First-principles data

Crystal; Symmetry; Theory; net magnetization [μ_B/atom]
CaSb2F12; P-1; HSE06+D3; 0.00